DFT results

Within HSE06, Ga₂AlP₃ (gallium aluminum phosphide) in I-4m2, #119 ((001) plane strained biaxially by +3%, remaining dimensions unchanged) is found to have a theoretical lowest direct bandgap of 2.318 eV.
CaO2 in Immm (at 10 GPa) was studied in PBEsol, where its V/N equals 11.6 Å3/atom.
Al₄AsSb₃ in I-42m, #121 was studied in PET-OMAD-S (machine-learned potential), where its bulk elastic modulus equals 54 GPa.
PdS₄Se₂Ta₂ in C2/m, #12 was studied in HSE06+D3(BJ), where its V/N equals 18.9 Å3/atom.